Boltzmann equation in PET-MAD, on a structure that the potential relaxed and DFT didn't, with Ta's mass set to 121.8 run on LaTiTaO6 (P6322), temperature: 300, mass of: Ta, mass: 121.8 finished: average lattice thermal conductivity at 300 K from the Boltzmann transport equation (machine-learned potential, mass of one element changed) = 2.71 W/mK, κL along the highest-κL direction with one element's mass modified (BTE, MLIP, 300 K) = 2.85 W/mK, Boltzmann-transport lattice thermal conductivity κl along the poorest-conducting direction at 300 K from a machine-learned force field after mass substitution on one element = 2.44 W/mK, MLIP-BTE phonon thermal conductivity anisotropy factor (highest/lowest direction) at 300 K with one element's atomic mass modified = 1.17, mean lattice thermal conductivity κl at 300 K from Boltzmann transport using an ML potential, with all elements monoisotopic and one assigned a different mass = 2.74 W/mK, MLIP-BTE average phonon linewidth normalized by frequency at 300 K with mass substitution on one element = 4.67 %
Boltzmann equation in PET-MAD, on a structure that the potential relaxed and DFT didn't, with As's mass set to 121.8 run on Li2CuAs (No. 216), temperature: 300, mass of: As, mass: 121.8 finished: average lattice thermal conductivity at 300 K from the Boltzmann transport equation (machine-learned potential, mass of one element changed) = 4.42 W/mK, κL along the highest-κL direction with one element's mass modified (BTE, MLIP, 300 K) = 4.42 W/mK, Boltzmann-transport lattice thermal conductivity κl along the poorest-conducting direction at 300 K from a machine-learned force field after mass substitution on one element = 4.42 W/mK, MLIP-BTE phonon thermal conductivity anisotropy factor (highest/lowest direction) at 300 K with one element's atomic mass modified = 1.00, mean lattice thermal conductivity κl at 300 K from Boltzmann transport using an ML potential, with all elements monoisotopic and one assigned a different mass = 4.49 W/mK, MLIP-BTE average phonon linewidth normalized by frequency at 300 K with mass substitution on one element = 2.59 %